Computed values

K2CuZnSb2 [P-6m2] by r2SCAN+rVV10 -> shear modulus μ 17 GPa, Young's modulus 44 GPa
Cd4KP3 [R-3m] by r2SCAN+rVV10 -> shear modulus μ 26 GPa, Young's modulus 66 GPa
CeZrF7 [P21] by r2SCAN+U -> shear modulus μ 24 GPa, Young's modulus 62 GPa
CdHgTe2 [Pbam] by r2SCAN+rVV10 -> shear modulus μ 11.5 GPa, Young's modulus 30.3 GPa
C15 GdMn2 by r2SCAN+rVV10 -> shear modulus μ 42 GPa, Young's modulus 101 GPa
Cs2OsO2Cl4 [I4/mmm] by r2SCAN+rVV10 -> shear modulus μ 8 GPa, Young's modulus 21 GPa
H3Li7O2 [I4/mmm] by r2SCAN meta-GGA -> shear modulus μ 29 GPa, Young's modulus 71 GPa
alpha-sodium thioantimonate by DFT (PBE) -> shear modulus μ 7.1 GPa, Young's modulus 19 GPa
ThCr2Si2-type GdIr2Si2 by r2SCAN meta-GGA -> shear modulus μ 116.5 GPa, Young's modulus 289 GPa
C4O6Ti7 [R-3m] by r2SCAN+rVV10 -> shear modulus μ 53 GPa, Young's modulus 136 GPa
ThGeF8 [Cm] by r2SCAN+rVV10 -> shear modulus μ 17.2 GPa, Young's modulus 43.8 GPa
LaOS [Cmce] by DFT (PBE) -> shear modulus μ 39.8 GPa, Young's modulus 103 GPa
C4Sc3Zn [Immm] by r2SCAN meta-GGA -> shear modulus μ 117.4 GPa, Young's modulus 283 GPa
SrC6 [R-3m] by r2SCAN meta-GGA -> shear modulus μ 98 GPa, Young's modulus 239 GPa
B6Ta2U [P6/mmm] by r2SCAN meta-GGA -> shear modulus μ 239 GPa, Young's modulus 553 GPa
AsTa2 [Pnma] by r2SCAN meta-GGA -> shear modulus μ 67 GPa, Young's modulus 182 GPa